When an O atom (bonded to 1 In and 2 Ga; 2.94 Å from the defect) at interstitial H (charge +1; as a hydroxyl; nearest metals Ga at 2.3 Å, Ga at 2.5 Å, In at 2.8 Å, Ga at 2.8 Å and In at 3.3 Å) in a-In-Ga-O (cation ratio In:Ga = 1:5) is calculated with LAK on r2SCAN geometries (remark: such values missed their lab check; a learned potential made the glass; includes a lasting rearrangement of the glass), the ¹⁷O QCC (C_Q) is 5.07 MHz.
When an O atom (bonded to 2 Ga and 1 Zn; 3.72 Å from the defect) at an O vacancy with one H 2.4 Å away (charge -1; as H on metal; the missing O was bonded to 1 Ga and 2 Zn; the metals nearest to the vacant site are Ga at 1.4 Å, Zn at 1.6 Å, Zn at 1.7 Å, Ga at 3.3 Å and Ga at 3.4 Å) in a-Ga-Zn-O (cation ratio Ga:Zn = 1:1) is calculated with HSE06 on r2SCAN geometries (remark: such values missed their lab check; a learned potential made the glass; metals trap two of the electrons), the ¹⁷O QCC (C_Q) is 6.38 MHz.
We ran DFT-r2SCAN on an O atom (bonded to 1 Ga and 2 Zn; 3.19 Å from the defect) at an O vacancy holding one H (charge -1; as H on metal; the missing O was bonded to 2 Ga and 1 Zn; nearest metals Ga at 1.8 Å, Ga at 1.9 Å, Ga at 3.1 Å, Ga at 3.1 Å and Zn at 3.3 Å) in a-Ga-Zn-O (cation ratio Ga:Zn = 2:1) (remark: such values missed their lab check; a learned potential made the glass; metals trap two of the electrons; the sign means little, as η is near 1) and found that its ¹⁷O QCC (C_Q) is -3.88 MHz and its EFG asymmetry parameter η is 1.
When an O atom (bonded to 1 In and 3 Zn at 1.95 to 2.25 Å) in amorphous In-Ga-Zn oxide (In:Ga:Zn = 2:1:3) (defect-free, quenched sample 7) is calculated with HSE06 on r2SCAN geometries (remark: such values missed their lab check; a learned potential made the glass), the ¹⁷O QCC (C_Q) is 2.13 MHz.
We ran DFT-r2SCAN on an O atom (bonded to 2 In and 1 Ga; 2.91 Å from the defect) at interstitial H (charge -1; as a hydroxyl; nearest metals Ga at 2.5 Å, Ga at 2.6 Å, In at 2.7 Å, In at 3.2 Å and Ga at 3.2 Å) in a-In-Ga-O (cation ratio In:Ga = 1:2) (remark: such values missed their lab check; a learned potential made the glass; metals trap two of the electrons, and in HSE06 such forms are almost never as stable as charge +1) and found that its ¹⁷O QCC (C_Q) is 5.94 MHz and its EFG asymmetry parameter η is 0.12.
We ran LAK on r2SCAN geometries on an O atom (bonded to 3 In; 2.72 Å from the defect) at interstitial H (charge +1; as a hydroxyl; nearest metals Ga at 2.4 Å, In at 2.6 Å, Ga at 2.7 Å, In at 2.7 Å and Ga at 2.8 Å) in a-In-Ga-O (cation ratio In:Ga = 2:1) (remark: such values missed their lab check; a learned potential made the glass) and found that its ¹⁷O QCC (C_Q) is 2.29 MHz.
When an O atom (bonded to 3 Ga and 1 Zn; 2.39 Å from the defect) at an O vacancy holding one H (charge +1; as H on metal; the missing O was bonded to 3 Ga; nearest metals Ga at 1.7 Å, Ga at 2.7 Å, Ga at 2.8 Å, Ga at 3.1 Å and Ga at 3.4 Å) in a-Ga-Zn-O (cation ratio Ga:Zn = 5:1) is calculated with HSE06 on r2SCAN geometries (remark: such values missed their lab check; a learned potential made the glass), the ¹⁷O QCC (C_Q) is 4.71 MHz.
We ran DFT-r2SCAN on an O atom (bonded to 1 In and 2 Ga; 2.96 Å from the defect) at an O vacancy holding two H (charge 0; as two H on metals; the missing O was bonded to 2 In and 2 Ga; nearest metals Ga at 2.2 Å, In at 2.3 Å, In at 2.4 Å, Ga at 2.5 Å and In at 3.4 Å) in amorphous 2:3:1 indium-gallium-zinc oxide (remark: such values missed their lab check; a learned potential made the glass) and found that its ¹⁷O QCC (C_Q) is 5.84 MHz and its EFG asymmetry parameter η is 0.41.
We ran DFT-r2SCAN on an O atom (bonded to 1 In, 2 Ga and 1 Zn; 2.53 Å from the defect) at an O vacancy holding one H (charge -1; as H on metal; the missing O was bonded to 1 In and 2 Ga; nearest metals In at 1.7 Å, Ga at 1.9 Å, Ga at 1.9 Å, Ga at 3.2 Å and Ga at 3.6 Å) in amorphous 1:4:1 indium-gallium-zinc oxide (remark: such values missed their lab check; a learned potential made the glass; metals trap two of the electrons, and in HSE06 such forms are almost never as stable as charge +1) and found that its ¹⁷O QCC (C_Q) is -3.47 MHz and its EFG asymmetry parameter η is 0.48.